Computed values

Q: What does r²SCAN give for Y3Ni6Al2 (Im-3m)?
A: The CIELAB lightness L* is 84, the CIE 1976 a* coordinate is -1, the CIE b* is 12 and the CIELAB chroma C* is 12.

Task: estimate the HSE result for zinc tetracyanoborate (P3̄m1).
Answer: calculated min. direct gap 7.49 eV and calculated energy gap including spin-orbit interaction 7.33 eV

Task: estimate the r2SCAN+U result for Rb₂VF₆ (Immm).
Answer: nearest-neighbour bond length d(V–F) 1.84 Å and nearest-neighbour bond length d(Rb–F) 2.99 Å

Q: What does r²SCAN give for PrPd₂Al (Pnma)?
A: The C11 is 122 GPa, the C12 is 97.8 GPa, the C13 is 80.5 GPa, the C22 is 173 GPa, the C23 is 78.2 GPa and the C33 is 122 GPa.

Q: What does r²SCAN give for SrHfTaIr₂ (I4̄m2)?
A: The avg. Bader charge (Sr) is 1.36 e, the avg. Bader charge (Hf) is 1.54 e, the avg. Bader charge (Ta) is 1.14 e and the avg. Bader charge (Ir) is -2.02 e.

Task: estimate the r²SCAN result for Ra₂SrReO₆ (R3̄).
Answer: calculated band-gap energy 0.06 eV

Task: estimate the r2SCAN+rVV10 result for CsTiSe₃ (P1̄).
Answer: electron effective mass m_e* at 6° from a 0.73 m_0 and electron effective mass at 12° from c* 1.5 m_0

Task: estimate the r²SCAN result for Ti₃Ni₂Cu₃ (P6̄2m).
Answer: bulk modulus B_0 152 GPa